[r2SCAN] RbBa2Bi3O9 in P-3m1 (remark: has imaginary modes; may be too low, without LO-TO splitting): maximum phonon frequency = 508 1/cm